Calculated properties

Q: What does HSE give for BaPdSn (P6₃/mmc, #194)?
A: The density of states within about 0.2 eV of the Fermi energy is 0.917 states/eV per atom.

Q: What does LDA give for La₃AlS (Pm3̄m, #221)?
A: The Poisson's ratio (Hill) is 0.299, the aggregate compressional wave velocity V_P is 4.369 km/s, the S-wave velocity of the polycrystalline material is 2.339 km/s and the Debye temperature from elastic wave velocities is 247.5 K.